DFT results

1. ordered Cs0.5K0.5Se (Pmc21): r²SCAN+rVV10 volume 33.0 Å³ per atom
2. Y2C3Te(11-2) (C2/m): r²SCAN+rVV10 surface energy 0.60 J/m²
3. RbHfAsSe (P21/m): r2SCAN energy above competing phases 48 meV/atom
4. TiInB (P-6m2): r2SCAN formation energy -0.62 eV per atom
5. half-Heusler TiPtSn: HSE06 calculated band gap 1.31 eV
6. Pt6Cu5As(011) (Immm): r2SCAN surface energy 1.50 J/m²
7. Hf5Ge3Si (P63/mcm): r2SCAN net magnetic moment 0.00 μB per atom
8. V2MnB2(111) (P4/mbm), no spin: r2SCAN surface energy 3.89 J/m²
9. ordered Ga1.875Al0.125Sn0.875Si0.125O5 (Pm): r²SCANh formation energy -2.03 eV per atom
10. Mo2Te3Se (P-6m2): HSE06 calculated band gap 0.52 eV
11. Co3O2(CO3) (Amm2): r²SCAN+rVV10 formation energy -1.05 eV per atom
12. LiCa3YMg3SeS7 (Cm): r2SCAN density 2.98 g/cm³, energy above competing phases 34 meV/atom, cohesive energy 4.55 eV/atom